Ga2TlNaTe4 (I422, tetragonal) | HSE | calculated band gap: 1.6 eV
RhBaKO3 (C2/m, monoclinic) | r²SCAN | mean Rh spin magnetic moment including the spin polarization it induces: 2 μ_B
Rb3(B12H12)At (R-3m) | r²SCAN | VB1–VB2 splitting: 0.00 eV
C10H10N2O4 (P-1, triclinic) | r2SCAN+rVV10 | cell volume per atom: 9 Å³/atom